Simulation summary

| Crystal | Case | Functional | Remark | Bader charge of Zr (ground state) [e] | Bader charge of Zr (with the core hole, counting its charge) [e] |
|---|---|---|---|---|---|
| hydroxylated monoclinic ZrO2(001), with 7.5 bridging OH per nm² | surface Zr atom (bonded to 6 O, and to O of the adsorbate; 1.1 Å below the adsorbate-free surface's top heavy atom) beside the adsorbed product of the step O-Hf(NMe2)3* + H2O → O-Hf(NMe2)2(OH)* + HNMe2 (earlier: Hf(NMe2)4 binds at O-H and loses NMe2 as HNMe2), coverage 0.93 per nm² | r2SCAN on r2SCAN+rVV10 geometries | the product may have lower forms | 2.67 | 2.72 |